DFT results

Q: What does r2SCAN give for the (103) surface of ZnSb2O6 (P42/mnm)?
A: The surface energy is 1.54 J/m^2.

Q: What does r2SCAN give for Ni2HfN (I4/mmm)?
A: The formation energy from the elements is -0.72 eV per atom.

Q: What does r2SCAN give for Ni4CoSc (F-43m)?
A: The G-modulus is 86 GPa and the Young's modulus is 222 GPa.

Q: What does r2SCAN give for SnIr5Sc2B2 (P4/mbm)?
A: The bulk modulus K is 240 GPa.

Q: What does r2SCAN give for the (110) surface of CuMg2AlTe4 (I-4)?
A: The surface energy is 0.60 J/m^2.

Q: What does r2SCAN give for AuPdV (C2/c)?
A: The volume per atom is 15.4 Å³ per atom.

Task: estimate the r2SCAN+U result for VMg2O3 (Pmma).
Answer: G-modulus 123 GPa and Young's modulus 299 GPa

Q: What does r2SCAN give for W3IrYO12(2-1-13) surface (R-3)?
A: The surface energy is 0.66 J/m^2.

Task: estimate the r2SCAN result for ScCaCCl(0001) surface (P63mc) (remark: may be polar).
Answer: surface energy 0.63 J/m^2

Task: estimate the r2SCAN result for CaK6Si8 (Pa-3) (without spin polarization).
Answer: formation energy from the elements -0.13 eV per atom

Task: estimate the r2SCAN result for PdCo4S5 (P42/mmc).
Answer: mass per unit volume 4.64 g/cm³ and atomization energy per atom 4.27 eV per atom

Q: What does r2SCAN give for Hf3Si5 (Cmcm)?
A: The formation energy from the elements is -0.57 eV per atom.

Q: What does r2SCAN give for Co4Si3 (P21/m)?
A: The volume per atom is 10.4 Å³ per atom.

Task: estimate the r2SCAN result for AlFeRe4B2 (P-6m2).
Answer: maximum on-site magnetic moment 3.16 μB, magnetic polarization J 0.00 T, Fermi-level spin polarization magnitude 0.00 % and energy of the lowest non-ferromagnetic order relative to the ferromagnetic state -44 meV per magnetic atom

Task: estimate the r2SCAN result for RuRaO4 (I41/amd).
Answer: total magnetic moment per atom 0.00 Bohr magnetons per atom

Task: estimate the r2SCAN+U result for the (110) surface of La5Cr5O14 (C2/c) (remark: may be polar).
Answer: surface energy 1.59 J/m^2

Q: What does r2SCAN give for Y3Gd2CaNaO5Br2Cl4 (Cm)?
A: The energy lowering from the most stable collinear to a spiral spin structure is 0.0 meV per magnetic atom, the angular deviation δθ from collinearity for the nearest twisted spin pair in the magnetic spiral is 0.00 ° and the spin-spiral twist rate q is 0 ° per nm.

Q: What does r2SCAN give for the (100) surface of gamma′-V2O5 (Pnma)?
A: The IP is 8.39 eV.

Task: estimate the r2SCAN+rVV10 result for Sn2Se7 (P-31m).
Answer: mass per unit volume 5.68 g/cm³ and atomization energy per atom 3.10 eV per atom

Q: What does r2SCAN+U give for VOF (Fdd2)?
A: The bulk modulus K is 183 GPa.

Q: What does r2SCAN give for La2AlO4 (P21/c)?
A: The mass per unit volume is 5.30 g/cm³.

Task: estimate the AFQMC on cohesion (against r2SCAN) result for Be4LiP3 (Cm).
Answer: auxiliary-field quantum Monte Carlo correction to the cohesive energy -0.06 eV per atom

Q: What does r2SCAN give for AlPtHf (F-43m)?
A: The total magnetic moment per atom is 0.33 Bohr magnetons per atom.

Task: estimate the PBEsol+DMFT at 600 K, paramagnetic result for Nb4Ru3Ba7O21 (R3) (double counting: following, bands: pbesol, kelvin: 600).
Answer: DMFT bandgap E_g in the PM phase 0.0 eV, DMFT mass enhancement 1/Z 1.93, DMFT electronic specific heat coefficient per formula unit 116.6 mJ/(mol K²), largest screened local moment along one axis from paramagnetic DMFT 0.50 μB and maximum instantaneous local moment along a single axis (DMFT) 1.38 μB